Computed values

| Formula | Space group | Case | measured | Method | Remark | Effective mass of electrons [m0] |
|---|---|---|---|---|---|---|
| tetragonal Li₂LuCl₅ | I4/m, no. 87 | ε_[110] = -2.25%, uniaxial | - | WC | doubtful | 1.10 |
| ilmenite-type MnNiO3 | R-3 | +3% uniaxial strain along [1-100] | - | PW91 | not the ground state; doubtful | 2.31 |
| tetragonal ordered Ba₀.₅Ca₀.₅ZrO₃ | P4/mmm, no. 123 | - | - | r2SCAN | - | 0.52 |
| tetragonal Sr₂HfPbO₆ | I4/m, no. 87 | - | - | r2SCAN | - | 0.40 |
| trigonal ScBN₂ | P3m1, no. 156 | at the lattice parameters of InBN₂ | - | PBEsol | doubtful | 1.17 |
| orthorhombic GeSi₅ | Imm2, no. 44 | shear strain of +1.2% between the [100] and [001] directions | - | r2SCAN | doubtful | 0.27 |
| orthorhombic NaTlZn₂F₆ | Pmm2, no. 25 | at a pressure of 2.5 GPa | - | SCAN | - | 0.59 |
| Mo4SeTe7 | Pm | +3% biaxial strain in the (001) plane, other dimensions held | - | rev-vdW-DF2 | - | 0.75 |
| trigonal ordered In₀.₅Al₀.₅Sb | P3m1, no. 156 | at the lattice parameters of GaAlSb₂ | - | PBEsol | doubtful | 0.36 |
| Sc4GaN5 | R-3m | - | - | PBE | - | 0.30 |
| Cu2O | Pn-3m | +2.4% biaxial strain in the (110) plane | unstrained Cu2O (Pn-3m): electron mass 0.98 m_e | LDA | - | 1.05 |
| brookite titanium dioxide | - | biaxially strained by +1.6% in the (010) plane, cell otherwise fixed | unstrained TiO2 (anatase, I41/amd): electron mass 1 m_e (smallest effective mass, slightly oxygen-deficient) | PBEsol | - | 1.70 |
| trigonal InGa₂P₃ | P3m1, no. 156 | +1% (0001) biaxial strain | - | GLLB-SC | - | 0.12 |
| orthorhombic Ga₆AlSb₇ | Imm2, no. 44 | -0.5% (001) biaxial strain | - | PBEsol | doubtful: the gap is so narrow that the bands may be inverted | 0.01 |
| Ba3ZrTi2O9 | P4/mmm | +3% biaxial strain in the (100) plane, other dimensions held | - | PBEsol | - | 0.67 |
| rhombohedral AgCuCl₂ | R3m, no. 160 | - | - | PBE | - | 0.20 |
| trigonal ScInGa₂O₆ | P3̄m1, no. 164 | shear strain of +1.5% between the [0001] and [11̄00] directions | - | PBE | - | 0.29 |
| tetragonal Ga₂AlPAs₂ | I4̄m2, no. 119 | - | - | PBE | - | 0.09 |
| orthorhombic tridymite (silica) | C222₁, no. 20 | +2% (001) biaxial strain | SiO2 (amorphous): electron mass 0.5 m_e (film, tunnelling effective mass, thermally grown thin oxide, Fowler-Nordheim tunnelling) | PBEsol | - | 0.55 |
| monoclinic ordered Zr₀.₂₅Ti₀.₇₅O₂ | Cm, no. 8 | at a pressure of 10 GPa | - | PBE | doubtful | 2.08 |
| monoclinic ordered W₀.₂₅Mo₀.₇₅Se₃ | Pm, no. 6 | - | - | LDA | doubtful | 0.74 |
| LaScAl2O6 | P4/mmm | - | - | PBE | - | 0.81 |
| CuInW2O8 | P2 | - | - | PBE | doubtful | 1.91 |
| calcite CaCO3 | R-3c | +1.5% shear strain between [1-100] and [0001] | - | LAK | doubtful | 1.62 |
| rhombohedral Li₂SbAsO₆ | R3̄, no. 148 | R3̄ atomic arrangement with 100% mixed pairs | - | r2SCAN | - | 0.49 |
| MgZn5O6 | P3m1 | +1.6% biaxial strain in the (10-10) plane, other dimensions held | - | PBE | doubtful: the differences between the cells may be largely numerical noise or rounding | 0.17 |
| Be3ZnO3S | Pm | - | - | AM05 | - | 0.40 |
| Ga8SnGeO16 | P-1 | -2% biaxial strain in the (010) plane | - | SCAN | - | 0.28 |
| Al2SeS | R3m | - | - | PBE+D3(BJ) | - | 0.46 |
| cubic ordered Hf₀.₂₅Zr₀.₇₅S₂ | P4̄3m, no. 215 | - | - | PBEsol | - | 0.36 |
| SrPbHfTiO6 | Pm | at 6 GPa | - | optB88-vdW | doubtful | 1.41 |
| trigonal ordered Sn₀.₂₅Si₀.₇₅O₂ | P3, no. 143 | at a pressure of 1.5 GPa | - | PBEsol | - | 0.72 |